Compound	Space group	Case	Functional	Remark	Result
rhombohedral NaCs4NBr2	R-3m	-	MACE-MPA-0 (machine-learned potential)	-	elastic constant C11 13.38 GPa; elastic constant C12 12.70 GPa; elastic constant C13 10.96 GPa; elastic constant C33 14.31 GPa; elastic constant C44 6.70 GPa
foordite SnNb2O6	-	(001) plane strained biaxially by -4.5%	PBEsol	-	lowest optical phonon at the zone centre (negative if imaginary) 61.58 cm⁻¹; mean electronic relative permittivity 7.295; long-wavelength refractive index (mean over directions) 2.701
monoclinic FrCs2I2Br	Cm	-	HSE06	-	calculated smallest direct gap 4.736 eV
cubic MgRh2Si	Fm-3m	-	WC	-	volume 13.3 Å³/atom
tetragonal Cu4Si	I4/m	+2.25% axial strain in the [001] direction	HSE06	-	calculated band gap 0.00 eV
cubic AuPd2	Fm-3m	-	HSE06	-	density of states within about 0.4 eV of the Fermi level 1.214 states/eV per atom; highest zone-centre vibration of the computed cell 187.2 cm⁻¹
orthorhombic SrCaMg4Si2Sn2	Amm2	cell parameters taken from SrCaMg4Ga2Sn2	r2SCAN	-	density of states within about 0.2 eV of the Fermi level 0.327 states/eV per atom
tetragonal Ir2CuZn	P4mm	+1.5% axial strain in the [100] direction	r2SCAN+rVV10	-	volume 13.3 Å³/atom
Rh4Sn7Pb	P-43m	-	LDA (VWN)	doubtful: it includes the strain energy of another functional's geometry	energy of mixing from RhSn2 and RhPb2 in the Fm-3m structure 5.634 meV/atom
NiAs-type NbS	P63/mmc	-	LDA	-	lowest optical phonon at the zone centre (negative if imaginary) 158.6 cm⁻¹
tetragonal Rb2SeCl4I2	I4/m	-	r2SCAN	-	density 3.521 g/cm³; mean distance to the nearest neighbour 2.754 Å; lattice constant a 7.653 Å; lattice constant c 10.40 Å; mean distance from the Se site to its 4 nearest neighbours 2.427 Å
cubic VCo	Pm-3m	-	r2SCAN	without LO-TO splitting	highest zone-center phonon frequency 236 cm-1
tetragonal ZrIr2Cu	P4/mmm	-	r2SCAN	-	density 14.89 g/cm³; mean distance to the nearest neighbour 2.745 Å; lattice constant a 3.999 Å; lattice constant c 3.761 Å; mean distance from the Cu site to its 12 nearest neighbours 2.772 Å
hexagonal HfAg2	P6/mmm	-	HSE06	-	bulk modulus 111 GPa
tetragonal FeIr3	I4/mmm	-	OFR2	-	net magnetic moment 0.79 μB/atom
trigonal Ca2OsO6	P-3	-	HSE06	-	calculated smallest direct gap 1.955 eV
rhombohedral InAl4Sb5	R3m	-	r2SCAN	-	lowest optical phonon at the zone centre (negative if imaginary) 32.37 cm⁻¹; mean lattice thermal conductivity at 300 K 21.85 W/(m K); lattice thermal conductivity across the c axis at 300 K 26.61 W/(m K); mean lattice thermal conductivity at 300 K with a single isotope of each element 22.40 W/(m K)
monoclinic In4TeSe2S	Pm	-	r2SCAN+D3(BJ)	-	volume 30.7 Å³/atom
tetragonal ZrPt8	I4/mmm	-	WC	-	calculated band gap 0.00 eV
Sn4S7Te	Pm	-	rVV10	-	bulk modulus 33 GPa
hexagonal SbCu	P6_3/mmc	-	HSE06	doubtful: it includes the strain energy of another functional's geometry	formation energy 0.01 eV/atom
MoRh2	Cmcm	-	r2SCAN+rVV10	-	density of states within about 0.2 eV of the Fermi level 0.691 states/eV per atom
L12 HfIr3	-	under 2 GPa	r2SCAN	-	density of states within about 0.2 eV of the Fermi level 0.655 states/eV per atom; mean Fermi velocity 5.118 10⁵ m/s
pyrophyllite dehydroxylate (Al2Si4O11)	-	+2.25% (001) biaxial strain, out-of-plane dimension fixed	rVV10	-	calculated band gap 3.74 eV
tetragonal Li4BaN2	I4_1/amd	-	PET-OMAD-S (machine-learned potential)	-	volume 14.6 Å³/atom
hexagonal perovskite BaNiO3	-	(0001) plane strained biaxially by +2%	rev-vdW-DF2	-	energy relative to the unstrained cell 6.365 meV/atom; mean in-plane stress, positive in tension 3.898 GPa
tetragonal Sc2InGaN4	P4mm	-	M06-SX	-	calculated band gap 1.74 eV
tetragonal BaNiGe	P4/nmm	cell parameters taken from CaNiGe	r2SCAN	-	density of states within about 0.2 eV of the Fermi level 0.828 states/eV per atom; Drude plasma energy (mean over directions) 4.129 eV; Drude plasma energy (in the basal plane) 4.668 eV; resistivity times mean free path, ρλ (mean over directions) 11.14 10⁻¹⁶ Ω m²; resistivity times mean free path, ρλ (in the basal plane) 8.822 10⁻¹⁶ Ω m²; resistivity times mean free path, ρλ (along c) 23.50 10⁻¹⁶ Ω m²
LuAl	Pm-3m	+0.8% uniaxial strain along [001]	r2SCAN	-	volume 21.3 Å³/atom
triclinic MnScAlS2Se2	P1	-	PBEsol	-	bulk modulus 29 GPa
orthorhombic Sr2CdO3	Immm	cell parameters taken from Ca2CdO3	PBEsol	-	calculated band gap 0.46 eV
tetragonal CsLiWO4	I-4	-	PBEsol	without LO-TO splitting	highest zone-center phonon frequency 953 cm-1